Computed values

SrRh2 (space group Fd-3m), (111) surface, ending in half a plane of Rh over Sr by DFT-r2SCAN → surface energy γ 1.2 J/m^2
nitratine (nitrate of soda), (10$\bar{1}$1) slab, terminated by half a layer of NaO$_{2}$, with NO beneath by DFT-r2SCAN → surface energy γ 0.3 J/m^2
yttrium platinum borocarbide (YPt$_{2}$B$_{2}$C) (space group I4/mmm), (112) slab, B-terminated, with YPt$_{2}$C beneath by DFT-r2SCAN → surface energy γ 1.3 J/m^2
(100)-oriented orthorhombic bismuth manganese trioxide surface, terminated by 2 O, with Bi beneath by DFT-r2SCAN → surface energy γ 0.7 J/m^2
Na2Mn(SO4)2 (space group C2/c), (111) surface, ending in Na over O by r2SCAN+U → surface energy γ 0.4 J/m^2
TaZn2 (space group P63/mmc), (11-20) surface, ending in Zn over Ta2Zn2 by DFT-r2SCAN → surface energy γ 2.1 J/m^2
(100)-oriented Zn$_{4}$BeS$_{5}$ surface (space group I$\bar{4}$m2), Zn$_{4}$BeS$_{5}$-terminated, with Zn$_{4}$BeS$_{5}$ beneath by DFT-r2SCAN → surface energy γ 0.6 J/m^2
(110)-oriented FeCo$_{3}$Al$_{2}$ surface (space group P4/mmm), FeCo$_{3}$Al$_{2}$-terminated, with FeCo$_{3}$Al$_{2}$ beneath by DFT-r2SCAN → surface energy γ 2.4 J/m^2
(100)-oriented Pd$_{5}$SnAs surface (space group P4/mmm), terminated by half a layer of Pd$_{2}$Sn, with Pd$_{3}$As beneath by DFT-r2SCAN → surface energy γ 1.2 J/m^2
C6H12N2O6P2Zn2 (space group P21/c), (011) surface, ending in half a plane of C over ONH3 by r2SCAN+rVV10 → surface energy γ 0.7 J/m^2
(110)-oriented Ba$_{2}$InIrO$_{6}$ surface (space group Fm$\bar{3}$m), terminated by 2 O, with Ba$_{2}$InIrO$_{2}$ beneath by DFT-r2SCAN → surface energy γ 1.2 J/m^2
Ba2EuReO6 (space group Fm-3m), (111) surface, ending in half a plane of Eu over Ba by DFT-r2SCAN → surface energy γ 1.0 J/m^2
(001)-oriented PdSn$_{4}$ surface (space group Ccce), terminated by 2 Sn, with Pd beneath by DFT-r2SCAN → surface energy γ 0.7 J/m^2
(102)-oriented MgHg$_{2}$CdSe$_{4}$ surface (space group I$\bar{4}$2m), MgHg$_{2}$CdSe$_{4}$-terminated, with MgHg$_{2}$CdSe$_{4}$ beneath by r2SCAN+rVV10 → surface energy γ 0.4 J/m^2
(10$\bar{1}$0)-oriented CrNb$_{3}$S$_{6}$ surface (space group P6$_{3}$22), terminated by half a layer of Nb$_{2}$S$_{4}$, with CrNb$_{2}$S$_{4}$ beneath by DFT-r2SCAN → surface energy γ 1.5 J/m^2
(100)-oriented BaCo(SeO$_{3}$)$_{2}$ surface (space group Pnma), SeO$_{2}$-terminated, with O beneath by r2SCAN+U → surface energy γ 0.5 J/m^2